First-principles data

| crystal | symmetry | system | theory | remark | surface energy σ [J/m2] |
|---|---|---|---|---|---|
| AuAl | I4/mcm | (110) surface, 12.3 Å film | PET-MAD-S 1.6 (machine-learned potential) | - | 0.65 |
| SrAgCrTe3 | No. 11 | (010) surface, film thickness 8.4 Å | DFT-LDA | doubtful: it includes the strain energy of another functional's geometry | 0.67 |
| CaSn2Te3 | No. 164 | (10-10) surface, film thickness 11.6 Å | hybrid DFT (HSE06) | - | 0.37 |
| Ti4RuCoCu2 | No. 99 | (110) surface, film thickness 4.3 Å | PET-OMat-S (machine-learned potential) | - | 1.71 |
| KCrS2 | P-3m1 | (11-20) surface, 5.4 Å film | DFT (r2SCAN) | - | 0.79 |
| L21 TiPd2In | - | (110) surface, film thickness 6.7 Å | optB88-vdW | doubtful: it includes the strain energy of another functional's geometry | 1.42 |
| TlO4Br | No. 62 | (001) surface, film thickness 7.6 Å | MS0 | doubtful: it includes the strain energy of another functional's geometry | 0.10 |
| Fr4RbBr5 | No. 71 | (010) surface, film thickness 14.5 Å | r2SCAN+SOC | doubtful: it includes the strain energy of another functional's geometry | 0.09 |
| HfZr2Cr2N5 | No. 12 | (001) surface, film thickness 9.8 Å | hybrid DFT (HSE06) | doubtful: it includes the strain energy of another functional's geometry | 1.56 |
| Pb5S2Se3 | No. 71 | (100) surface, film thickness 8.5 Å | DFT (PBEsol) | - | 0.32 |
| Au3Al2 | No. 166 | (0001) surface, film thickness 10.3 Å | DFT-LDA | doubtful: it includes the strain energy of another functional's geometry | 1.29 |
| CoPdNi3 | No. 8 | (010) surface, film thickness 5.1 Å | EAM (force field) | - | 1.95 |
| Cu3Ge | No. 194 | (0001) surface, film thickness 12.5 Å | HSE12s | doubtful: it includes the strain energy of another functional's geometry | 0.90 |
| Mg2Y3In | No. 123 | (110) surface, film thickness 10.6 Å | DFT (PBEsol) | - | 1.08 |
| CrNi2 | I4/mmm | (001) surface, 5.3 Å film | MACE-MPA-0 (machine-learned potential) | - | 2.74 |
| WPt3 | No. 59 | (100) surface, film thickness 9.1 Å | DFT (PBEsol) | - | 2.24 |